We ran HSE on Cd substituting for Ga in GaN (net charge -1 e) and found that its distance from Cd to N (the 3 nearest N) is 2.16 Å, its stretching force constant between Cd and N (the 3 nearest N) is 7.7 eV/Å², its distance from Cd to N (the 4th nearest N) is 2.18 Å and its stretching force constant between Cd and N (the 4th nearest N) is 7.0 eV/Å².